First-principles data

* FeCo₂AlC (P4/mmm): r2SCAN (remark: without LO-TO splitting) highest optical phonon frequency at Γ 704 cm^-1
* CdMg3O4 (R-3m): PBEsol (remark: without LO-TO splitting) highest optical phonon frequency at Γ 614 cm^-1
* SrNbNiAs₂ (I4̄m2): r2SCAN (remark: without LO-TO splitting) highest optical phonon frequency at Γ 280 cm^-1
* NaMoGa₂F₆ (Fm3̄m): HISS (remark: without LO-TO splitting) highest optical phonon frequency at Γ 563 cm^-1